Calculated properties

When the loss of one F atom from adsorbed IrF6 to the Ir(211) surface, leaving IrF5* and F*, at a fluorine precoverage of 11.0 atoms per nm² (simulation cell of 1.09 nm² in the surface plane) is calculated with rev-vdW-DF2 (remark: this method missed its lab check on clean surfaces' barriers; the barrier may be too high, as the path starts above the reactants' lowest state; the layer rearranges into a higher form than its reference, and a lower one may exist; a lower path, on which other bonds change too, may exist; it binds differently on the clean surface), the energy of the transition state less that on the clean surface, both relative to the gas is 3.24 eV.
When CH3CH2OH* → CH2CH2OH* + H* on Ru(0001) at a TMM precoverage of 2.9 nm⁻² (1.02 nm² cell, tmm: trimethylenemethane) is calculated with optB88-vdW//rev-vdW-DF2 (remark: the same calculation in rev-vdW-DF2 missed its lab check on clean surfaces' barriers; it binds differently on the clean surface), the energy of the transition state less that on the clean surface, both relative to the gas is 1.31 eV.
When the reaction Mo(PhMe)2* → Mo(cyclo[C(CH2)CHCHCHCHCH])(PhMe)* + H* on Mo(110) precovered with 9.1 NH per nm² (simulation cell of 1.75 nm² in the surface plane) is calculated with RPBE//rev-vdW-DF2 (remark: the layer has a lower arrangement that the search missed; the barrier may be too high, as the path starts above the reactants' lowest state; the layer rearranges into a higher form than its reference, and a lower one may exist), the energy of the transition state less that on the clean surface, both relative to the gas is 2.19 eV.